Calculated properties

monoclinic ZrO2 (P21/c), In on Zr's site, charge +1, spin 1, about C1 symmetry, nucleus: Zr with 7 O at 2.08 to 2.21 Å, 3.75 Å from the atom with the most spin; HSE06 (remark: a lower, rearranged state exists; the isotropic part is numerically unsure by about 3 MHz; the isotropic part lacks core polarization); isotropic hyperfine parameter a for zirconium-91: 6.55 MHz